First-principles data

The F–C complex (F<sub>i</sub>–C<sub>Si</sub>) in silicon (Si) (charge 0, spin 1/2, about Cs symmetry, nucleus: Si with 4 Si at 2.33 to 2.36 Å, 3.47 Å from the atom with the most spin, mean of 2 alike) was studied in HSE06 hybrid DFT (remark: this charge is never the stable one; probably depends on the cell's size), where its Voronoi spin population of the atom equals 0.014 electrons, its local s-channel spin population (PAW-sphere projection) equals 0.002 electrons, its atomic p spin population ρ<sub>p</sub> (PAW sphere) equals -0.001 electrons and its atomic d spin population ρ<sub>d</sub> (PAW sphere) equals 0.001 electrons.

A Ru interstitial (Ru<sub>i</sub>) in monoclinic hafnium oxide in P2<sub>1</sub>/c, monoclinic (charge -1, spin 1/2, about C1 symmetry, nucleus: Hf with 7 O at 2.06 to 2.32 Å and 1 Ru at 2.68 Å, 2.68 Å from the atom with the most spin) was studied in HSE06 hybrid DFT (remark: this charge is never the stable one), where its Voronoi spin population of the atom equals 0.015 electrons, its atomic p spin population ρ<sub>p</sub> (PAW sphere) equals 0.001 electrons and its atomic d spin population ρ<sub>d</sub> (PAW sphere) equals 0.008 electrons.

Within PBEsol on HSE06 geometries, the O–As complex (O<sub>i</sub>–As<sub>Si</sub>) in α-quartz silica in P3<sub>2</sub>21, trigonal (charge 0, spin 1/2, about C1 symmetry, nucleus: Si with 4 O at 1.61 to 1.62 Å, 3.02 Å from the atom with the most spin) is found to have a Voronoi spin population of the atom of 0.000 electrons.

An Au interstitial (Au<sub>i</sub>) in β-silicon nitride in P6<sub>3</sub>/m, hexagonal (charge -2, spin 1/2, about Cs symmetry, nucleus: Au with 4 Si at 2.54 to 2.68 Å and 7 N at 2.65 to 2.88 Å, part of the defect, 2.68 Å from the atom with the most spin) was studied in HSE06 hybrid DFT (remark: this charge is never the stable one), where its Voronoi spin population of the atom equals 0.091 electrons, its local s-channel spin population (PAW-sphere projection) equals 0.040 electrons, its atomic p spin population ρ<sub>p</sub> (PAW sphere) equals 0.004 electrons and its atomic d spin population ρ<sub>d</sub> (PAW sphere) equals 0.027 electrons.

Within r2SCAN on HSE06 geometries, a Si self-interstitial (Si<sub>i</sub>) in 4H-silicon carbide (4H polytype, charge +3, spin 1/2, about C3v symmetry, nucleus: C with 4 Si at 1.82 to 1.90 Å, 4.1 Å from the atom with the most spin, mean of 3 alike) (remark: this charge is never the stable one) is found to have a Voronoi spin population of the atom of 0.024 electrons.